Hg3S2 (Fdd2) by r2SCAN+rVV10 shifted to the HSE06 gap → refractive index at long wavelengths 2.81, electronic permittivity 7.92, refractive index at 589 nm 3.26, birefringence at long wavelengths 0.221, birefringence at 589 nm 0.403, onset of direct absorption at 1 per μm 2.18 eV